{"compound": "LaRhP", "space_group": "I41md", "system": "(110) surface, 4.3 Å film", "method": "optB88-vdW", "WF [eV]": 3.16}
{"compound": "LiF2H", "space_group": "P63/mmc", "system": "neutral H vacancy, 32-atom cell", "method": "mBJ", "calculated widest DOS gap near the Fermi level EF [eV]": 7.163, "calculated occupied-unoccupied gap [eV]": 4.125}
{"compound": "VSn3S8", "space_group": "R-3m", "system": "neutral Sn_S (next to 2 Sn and 1 V), 24-atom cell", "method": "HSE12s", "total spin moment ms of the cell [Bohr magnetons]": 4, "maximum local spin moment [Bohr magnetons]": 1.859}
{"compound": "WPd12Sn3", "space_group": "P4/mmm", "system": "neutral W_Pd (site 1 of 5), 32-atom cell", "method": "HSE06", "mean density of states in a window of roughly ±0.4 eV centred on EF [states/eV per atom]": 0.364}
{"compound": "Pd7Au", "space_group": "Fm-3m", "system": "Li_Pd (next to 2 Au and 10 Pd), 1 in 28", "method": "PBEsol", "mean density of states in a window of roughly ±0.4 eV centred on EF [states/eV per atom]": 1.450}
{"compound": "Y2Rh5P2", "space_group": "P4/mmm", "system": "Te substituting for P, 1 in 8", "method": "mBEEF", "remark": "doubtful: it includes the strain energy of another functional's geometry", "substitution energy E_sub [eV]": 1.76}
{"compound": "MnPt2Al", "space_group": "P4/mmm", "system": "(110) surface, 8.0 Å film", "method": "HSE06", "remark": "not the ground state", "net magnetization [μ_B/atom]": 1.14}
{"compound": "Cs2Ge3Te5", "space_group": "C2/m", "system": "Sr substituting for Cs, 1 in 6", "method": "r2SCAN", "substitution energy E_sub [eV]": -0.87}